First-principles data

* am-InGaZnO$_{4}$, O atom (bonded to 2 In and 2 Zn; 4.00 Å from the defect) at interstitial H (charge +1; as a hydroxyl; nearest metals Ga at 2.5 Å, Zn at 2.5 Å, Zn at 2.5 Å, Zn at 2.6 Å and Ga at 3.0 Å): r2SCAN (remark: such values missed their lab check; a learned potential made the glass; the sign means little, as η is near 1) C_Q (e²qQ/h) of ¹⁷O -2.38 MHz, quadrupole asymmetry parameter η 0.94